DFT results

At the r2SCAN+D3(BJ) level, C6N6O3 in P21/c (at 6 GPa) shows a longest center-to-vertex distance in the N coordination polyhedron of 1.370 angstrom and a relative volume change of -20.54 %. According to SevenNet-l3i5 (machine-learned potential), Au2AgZn in P4/mmm has a lowest zone-center optical phonon frequency (negative if imaginary) of 44.37 cm-1. At the PBEsol level, Rh2VAl in Fm-3m shows a net magnetization of 0.40 μB per atom. According to SOGGA, IrNi3Cu3Al in R3m (remark: doubtful: it includes the strain energy of another functional's geometry) has an E_f of -0.06 eV/atom. At the PET-OMat-S (machine-learned potential) level, Cs2LiNF6 in Fm-3m (under 3 GPa) (remark: without LO-TO splitting) shows a highest optical phonon frequency at Γ of 437 cm-1. At the rVV10 level, InBi3STe5 in Cm shows a lowest zone-center optical phonon frequency (negative if imaginary) of 28.57 cm-1. At the PBEsol level, CsRbI2O6 in Pm shows a calculated VBM–CBM gap of 2.48 eV. According to PBEsol, Sc2SnSb in Cmcm has a bulk modulus K of 73 GPa. At the r²SCAN level, NaLi2AcP2 in P-3m1 (-0.8% uniaxial strain along [0001]) (remark: doubtful: the cell may not be fully relaxed) shows a strain energy E_s of 0.358 meV per atom and a uniaxial normal stress (compression negative) of -0.843 GPa. According to r²SCAN, La4SiSbTe2 in Imma has an E_f of -1.53 eV/atom. According to PET-OMat-S (machine-learned potential), Hf3VTe8 in R-3m (remark: doubtful: it includes the strain energy of another functional's geometry) has an E_f of -0.67 eV/atom. At the r2SCAN+rVV10 level, Fe4PtPd in F-43m (under uniaxial strain of +1% in the [001] direction) shows an atomic volume of 12.9 A^3/atom.